HISS gives Mg_Hf near the a-HfO2/a-SiO2 interface (d = 0.2 Å from interface 2 (a-SiO2 side), 7-coordinated by O, EF = EV of a-HfO2, reservoirs hcp Mg and hcp Hf) (remark: one site in one model; not converged with the cell's size; a hybrid's energy for a metal is a doubtful reference; not checked against measurements) a ΔHf (q = -2) of 10.11 eV.

HISS gives a vacant oxygen site near the boundary between amorphous Al2O3 and the (-201) face of β-phase Ga2O3 (1.1 Å into the β-Ga2O3 from interface 1, at a site bonded to 3 Ga, Fermi level at the VBM of β-Ga2O3, against O2 molecules) (remark: one site in one model; not converged with the cell's size; not checked against measurements) a ΔHf (q = +2) of -1.57 eV.

rev-vdW-DF2 gives CH3C(CH3)NCCH2 on (010)-oriented NiSi with a mixed Ni/Si terminating layer (crystal axes chosen so that b < a < c) (remark: this method missed its lab check) a formation energy w.r.t. CH4(g) + NH3(g) + H2(g) of 3.86 eV.

rev-vdW-DF2 gives SiBrN(CH3)2/C49-TiSi2(021) (Si-terminated, a < c < b) (remark: this method missed its lab check) a ΔEf (references: CH4(g), NH3(g), SiH4(g), HBr(g), H2(g)) of -0.53 eV.

HSE gives interstitial H near the interface of Si4O5N2 on Si(001) (4.3 Å into the amorphous Si4O5N2 from interface 1, bonded to 1 N at charge +1, bonded to 1 Si at charge -1, Fermi level at the VBM of Si, against H2 molecules) (remark: one site in one model; its depth differs with its charge; not checked against measurements) a ΔHf (q = +1) of 0.62 eV.

optB88-vdW//rev-vdW-DF2 gives Al(MeCp)(CH3) adsorbed on Al-terminated D023-ZrAl3(110) (remark: the same calculation in rev-vdW-DF2 missed its lab check; some starts fell apart, so it may be short-lived) a reaction energy of formation from solid aluminum, gaseous CH4 and gaseous H2 of 5.54 eV.

HSE gives interstitial oxygen near the interface between amorphous Al2O3 and the underlying amorphous InGa3Zn2O8 (5.8 Å into the amorphous InGa3Zn2O8 from interface 1, bonded to 1 O at charge +2, bonded to 1 Ga + 2 In + 1 Zn at charge -2, Fermi level at the VBM of amorphous InGa3Zn2O8, against O2 molecules) (remark: one site in one model; not checked against measurements) a ΔHf (q = +2) of -1.17 eV and a ΔHf (q = +1) of -0.23 eV.

rev-vdW-DF2 gives BH2(ads) on Pt(111) (remark: this method missed its lab check; some starts fell apart, so it may be short-lived) a formation energy ΔEf with respect to gaseous BH3 and H2 of -2.07 eV.

r²SCAN+rVV10//rev-vdW-DF2 gives Al(C2H5)2Cp adsorbed on Al-terminated NiAl(100) (remark: the same calculation in rev-vdW-DF2 missed its lab check; an adsorbate's ring lies on the surface, and has nearly left its metal) a formation energy (against Al(C2H5)2Cp(g)) of -3.04 eV and a reaction energy of formation from solid aluminum, gaseous CH4 and gaseous H2 of 6.63 eV.

rev-vdW-DF2 predicts that BH2 adsorbed on Rh(111) precovered with 2.5 Me-amd per nm² (1.57 nm² cell, Me-amd: N,N'-dimethylacetamidinate) (remark: this method missed its lab check on clean surfaces) has a formation energy ΔEf with respect to gaseous BH3 and H2 of -2.30 eV.

optB88-vdW//rev-vdW-DF2 predicts that cyclo[C(CH2CH3)(SiCl2)CHCHCHCH]* on Co/Si-terminated CoSi2(110) (remark: the same calculation in rev-vdW-DF2 missed its lab check) has a formation energy ΔEf with respect to gaseous CH4, SiH4, HCl and H2 of 3.62 eV.

r²SCAN+rVV10//rev-vdW-DF2 gives CH3CH2O on C6H6-precovered Mo(110) (1.7 C6H6/nm²) (in-plane cell area 1.75 nm²) (remark: the same calculation in rev-vdW-DF2 missed its lab check on clean surfaces) a formation energy w.r.t. CH4(g) + H2O(g) + H2(g) of -0.01 eV.

optB88-vdW//rev-vdW-DF2 predicts that CHNH2 on θ-CuAl2(101), Al/Cu termination (remark: the same calculation in rev-vdW-DF2 missed its lab check) has a formation energy w.r.t. CH4(g) + NH3(g) + H2(g) of 1.29 eV.

HSE gives interstitial hydrogen near the interface between amorphous La2O3 and the underlying amorphous SiO2 (1.6 Å from interface 2 inside amorphous La2O3, coordinated by 1 La + 1 O in the +1 charge state and by 3 La in the -1 state, Fermi level at the a-La2O3 valence-band maximum, isolated H2 molecule as reference) (remark: one site in one model; not checked against measurements) a ΔHf (q = +1) of -3.39 eV and a ΔHf (q = -1) of 3.05 eV.

HSE predicts that F on O's site in amorphous In-Ga oxide (In:Ga = 2:1) (at an O site originally bonded to In at 2.12 Å, In at 2.15 Å, In at 2.24 Å, In at 2.26 Å, Fermi level at the conduction band minimum, against ½F2 and ½O2) (remark: a learned potential made the glass; not checked against measurements; one site in one model; it settled at another place or with other bonds; includes a lasting rearrangement of the glass) has a charged-state formation energy (q = +1) of -1.66 eV.

rev-vdW-DF2 gives Ru(EtCp) adsorbed on Al/Ru-terminated RuAl(110) (remark: this method missed its lab check) a reaction energy of formation from solid ruthenium, gaseous CH4 and gaseous H2 of 5.79 eV.